Calculated properties

| Compound | Case | Functional | Remark | Solute segregation energy, referenced to an interstitial site in bulk Cu (negative values favour segregation) [eV] |
|---|---|---|---|---|
| B segregated at the Σ9 (221)[1-10] symmetric tilt grain boundary in fcc Cu | X_Cu substitutional at the GB, distance to GB plane 0.5 Å, one X atom per 0.77 nm² | DFT (r2SCAN) | this method missed its lab check | -0.82 |